Simulation summary

C1 Mn3 Sn1 [Pm-3m] was studied in r2SCAN (remark: doubtful), where its ΔHf equals -0.08 eV atom⁻¹.
Within MACE-MPA-0 (machine-learned potential), Co4 Fe3 Pd5 [Pmmm] is found to have a ΔHf of 0.00 eV atom⁻¹.
In1 N2 Y1 [P4/mmm] was studied in AM05, where its ΔHf equals -0.72 eV atom⁻¹.
Within LDA+SOC, ordered Sn0.5Ge0.5 [P2/c] (remark: doubtful: it includes the strain energy of another functional's geometry) is found to have a ΔHf of 0.10 eV atom⁻¹.